SnMg$_{2}$SiN$_{4}$ (I$\bar{4}$), [001] axis strained uniaxially by +1.6% by DFT (r2SCAN) → min. optical phonon freq. at Γ (imag. as negative) 232.3 1/cm, direction-averaged optical dielectric constant 4.820, directionally averaged long-wavelength refractive index 2.196, linear birefringence (e-ray index minus o-ray index) 0.085
BaHCl (P63/mmc), on the lattice of SrHCl by PET-OMAD-S (machine-learned potential) → min. optical phonon freq. at Γ (imag. as negative) -50.18 1/cm
Pb$_{3}$GeSn$_{2}$ (Cm) by MACE-MPA-0 (machine-learned potential) → min. optical phonon freq. at Γ (imag. as negative) 23.24 1/cm
B3As2Sb (P3m1), -2.4% uniaxial strain along [0001] by DFT (PBEsol) → min. optical phonon freq. at Γ (imag. as negative) 96.27 1/cm, direction-averaged optical dielectric constant 10.46, directionally averaged long-wavelength refractive index 3.234
GeSi$_{7}$ (P$\bar{4}$3m), under biaxial strain of -1.5% in the (001) plane by DFT (PBE) → min. optical phonon freq. at Γ (imag. as negative) 115.9 1/cm
SnTiSrBaO$_{6}$ (Pmmm), at p = 2.5 GPa by rigid-ion Morse (force field) → min. optical phonon freq. at Γ (imag. as negative) 106.4 1/cm
half-Heusler MgCuSb (F-43m), -0.75% biaxial strain in the (001) plane by PET-MAD-S 1.6 (machine-learned potential) → min. optical phonon freq. at Γ (imag. as negative) 165.3 1/cm
CrNbN$_{2}$ (P$\bar{6}$m2) by PET-OMat-S (machine-learned potential) → min. optical phonon freq. at Γ (imag. as negative) 204.2 1/cm
cubic lead titanate (Pm$\bar{3}$m), at p = 2.5 GPa by CHGNet 0.3.0 (machine-learned potential) → min. optical phonon freq. at Γ (imag. as negative) -197.3 1/cm
GeSi$_{11}$ (Pmm2) by MACE-MPA-0 (machine-learned potential) → min. optical phonon freq. at Γ (imag. as negative) 86.94 1/cm
ZnPtY$_{2}$ (P4/mmm), under biaxial strain of +0.5% in the (001) plane by DFT (PBE) → min. optical phonon freq. at Γ (imag. as negative) 80.28 1/cm
SnPd$_{2}$Au$_{2}$Sb (Pmm2) by MACE-MPA-0 (machine-learned potential) (remark: doubtful: it relaxed to a cell whose proportions differ from the given one's by over 8%) → min. optical phonon freq. at Γ (imag. as negative) -41.62 1/cm